Computed values

Crystal & Space group & Functional & Average electron effective mass [m_e] \\
\hline
gallium aluminum antimonide (Ga$_5$AlSb$_6$) & P3m1 & DFT-r2SCAN & 0.03 \\